Simulation summary

Formula & Symmetry & Theory & Unscreened plasma frequency [eV] & Fermi-surface rms average of v$_F$ [×10⁵ m/s] & λ × ρ$_0$ [×10⁻¹⁶ Ω m²] & Plasma frequency along the direction where it is lowest [eV] & Highest plasma frequency ω$_p$ in any direction [eV] & ρλ product along the best axis [×10⁻¹⁶ Ω m²] \\
\hline
SrCa3Ni & P-1 & r²SCAN+rVV10 & 2.47 & 3.29 & 28.8 & 2.21 & 2.69 & 25.0 \\
Cu$_4$Si$_6$Ti$_3$ & I4/mmm & DFT-r2SCAN & 3.07 & 4.24 & 23.9 & 2.04 & 3.47 & 19.3 \\
GePt$_6$Y & P4/mmm & DFT-r2SCAN & 3.60 & 4.13 & 18.0 & 3.52 & 3.76 & 17.0 \\
Ba$_2$Mg$_{12}$Zn$_5$ & R$\bar{3}$m & DFT-r2SCAN & 3.56 & 4.74 & 20.2 & 3.33 & 3.99 & 16.7 \\
PtRh$_5$W$_2$ & Amm2 & DFT-r2SCAN & 3.65 & 3.03 & 12.0 & 3.55 & 3.81 & 10.6 \\
ThCoBN & P4/nmm & DFT-r2SCAN & 4.59 & 5.33 & 12.8 & 4.14 & 5.37 & 9.46 \\
Ni$_2$RhS$_4$ & P$\bar{1}$ & DFT-r2SCAN & 1.57 & 2.22 & 49.7 & 1.02 & 2.12 & 30.1 \\
La3Pd3Al8 & Immm & DFT-r2SCAN & 2.45 & 3.38 & 30.3 & 2.14 & 2.81 & 24.4 \\